| crystal | space group | system | functional | remark | result |
|---|---|---|---|---|---|
| ScAgSe2 | P-3m1 | (10-10) surface, 6.7 Å film | HSE06 | - | specific surface energy 0.50 J/m^2 |
| Y2CoNiO6 | R-3 | neutral Co vacancy, 40-atom cell | r2SCAN | - | average nearest-neighbor outward relaxation at the defect site 0.181 Å; maximum displacement of a host atom from its unrelaxed position 0.679 Å |
| In₃Se₂S₂ (110) | #12 | 3.7 Å film | PBEsol+D3(BJ) | - | average DOS within approximately ±0.2 eV of the Fermi level 0.674 states/eV per atom |
| tolovkite (IrSbS) | P213 | - | revTPSS | doubtful: it includes the strain energy of another functional's geometry | formation energy from the elements -0.46 eV atom⁻¹ |
| GaNa₄I₅ (100) | #12 | 13.1 Å film | PBEsol | - | specific surface energy 0.30 J/m^2 |
| NiTi₄Ge₃ (101) | #140 | 11.0 Å film | HSE06 | doubtful: it includes the strain energy of another functional's geometry | specific surface energy 1.80 J/m^2 |
| Co₃PdSiGe₃ | #8 | Cu at the Pd position (CuPd), 1 in 4 | r2SCAN+SOC | doubtful: it includes the strain energy of another functional's geometry | substitution energy 0.78 eV |
| La10Sn4O3 | I4/mmm | Al substituting for Sn (9-fold site), 1 in 8 | BEEF-vdW | - | average DOS within approximately ±0.4 eV of the Fermi level 0.978 states/eV per atom |
| Fr4OCl2 | I4/mmm | (100) surface, 14.5 Å film | HSE06 | - | VBM depth below vacuum 2.71 eV |
| BiSb5Te9 | P3m1 | neutral Te vacancy (site 9 of 9), 45-atom cell, from the pure elements | PET-MAD-S 1.6+D3(BJ) (machine-learned potential) | - | energy of formation 1.85 eV |
| titanium(IV) telluride (TiTe₂) | #166 | - | PBEsol+DMFT | - | long-time d-shell moment in the paramagnet (maximum over sites) 0.115 Bohr magnetons; largest instantaneous d-electron local moment 1.536 Bohr magnetons; mass enhancement factor 1.154 |
| LaEuI₄ | #15 | Sr at the Eu position (SrEu), 1 in 4 | r2SCAN | doubtful | average DOS within approximately ±0.4 eV of the Fermi level 0.350 states/eV per atom |
| La2YNi | Pnma | (110) surface, 8.6 Å film | HISS | - | calculated bandgap energy 0.00 eV |
| Mo₃Cr₆V₃Ge₄ | #1 | - | PBEsol | - | average DOS within approximately ±0.4 eV of the Fermi level 0.625 states/eV per atom; alloy formation enthalpy from the R32 parent compounds Cr₃Mo₃Ge₂ and V₃Cr₃Ge₂ -3.944 meV/atom |
| TiCo4Pt | F-43m | neutral Pt vacancy, 24-atom cell, from the pure elements | TM | doubtful: it includes the strain energy of another functional's geometry | energy of formation 3.55 eV |
| AgRuZrSc (110) | #99 | 4.5 Å film | HSE06 | - | calculated bandgap energy 0.00 eV |